GeO$_8$SiSn$_2$ (Cmmm) / DFT (PBEsol) / shear sound speed (polycrystalline): 4.325 km/s / Debye characteristic temperature from elastic data: 658.5 K
NTaTi (P-3m1) / r2SCAN meta-GGA / V/N: 12.8 Å³/atom
Ca3N2 (P-3m1), -2.4% biaxial strain in the (10-10) plane / SOGGA / softest optical mode frequency at q = 0 (negative if unstable): 117.1 cm^-1
Al$_3$Ge$_3$Nb$_2$Ni$_4$ (I4/mmm), under an applied pressure of 20 GPa / HSE06 hybrid DFT / calculated band gap E$_g$: 0.00 eV